[LAK] GaIn4AlSe6, 2D slab (remark: doubtful: it includes the strain energy of another functional's geometry): energy of mixing from AlGa5Se6 and AlIn5Se6 as such sheets = 0.136 meV/atom